- monoclinic Mg$_2$RhCoSb$_2$ in C2/c, Sb-site Sn (SnSb), 1-in-8 replacement: PBEsol+DMFT largest lasting moment of a d shell in the paramagnet 0.639 μB, largest instantaneous moment of a d shell 1.447 μB
- SrRuNiO6 in P312, (11-20) surface, 5.0 Å film: HSE06 (remark: doubtful: it includes the strain energy of another functional's geometry) surface energy 0.31 J/m²
- orthorhombic TiSe$_5$ in Cmcm, Se-site Bi (BiSe) (3-fold site), 10% Bi-doped: r²SCAN+D3(BJ)-ATM calculated gap between filled and empty levels 0.000 eV
- tetragonal CaSnSe$_2$ in P4/mmm: r2SCAN volume 26.9 Å³ per atom